Within DFT (r2SCAN), Ba3Sc2O5S (space group No. 123) is found to have a theoretical band gap of 3.18 eV.
YAg2ScO4 (space group P-3m1) was studied in DFT (r2SCAN), where its theoretical band gap equals 2.72 eV.
Within r2SCAN+U, BaMn2(PO4)2 (space group No. 148) is found to have a theoretical band gap of 4.65 eV.
the calcium aluminum chromium oxide Ca2AlCrO5 (space group No. 46) was studied in r2SCAN+U, where its theoretical band gap equals 2.62 eV.
Within DFT (r2SCAN), Sc2(HPO3)3 (space group P63/m) is found to have a theoretical band gap of 5.33 eV.
Within DFT (r2SCAN), CaSeO4 (calcium selenate) (space group No. 88) is found to have a theoretical band gap of 4.46 eV.
Within DFT (r2SCAN), Cu2ZnSnSe2S2 (space group No. 42) is found to have a theoretical band gap of 0.14 eV.
the barium copper hafnium sulfide Ba2Cu2HfS5 (space group No. 12) was studied in DFT (r2SCAN), where its theoretical band gap equals 0.41 eV.